{"compound": "Pt8NiPd", "space_group": "P4/m", "system": "+1.6% biaxial strain in the (001) plane", "method": "PBEsol", "average DOS within approximately ±0.2 eV of the Fermi level [states/eV per atom]": 1.715, "spin polarization around the Fermi energy [%]": -16.30, "largest local magnetic moment (spin contribution) [Bohr magnetons]": 0.667, "energy relative to the unstrained structure [meV/atom]": 5.532, "mean in-plane stress σ_∥ (positive = tensile) [GPa]": 3.508}
{"compound": "LaYFe2Ge2Si4", "space_group": "Amm2", "system": "on the lattice of LaYRu2Ge2Si4", "method": "PBEsol", "average DOS within approximately ±0.2 eV of the Fermi level [states/eV per atom]": 0.454}
{"compound": "BeZr", "space_group": "Cmcm", "method": "SCAN", "average DOS within approximately ±0.2 eV of the Fermi level [states/eV per atom]": 1.265, "avg. Fermi velocity v_F [10⁵ m/s]": 2.775}
{"compound": "tetragonal Y4N3", "space_group": "I4/mmm, No. 139", "method": "r²SCAN", "average DOS within approximately ±0.2 eV of the Fermi level [states/eV per atom]": 0.306}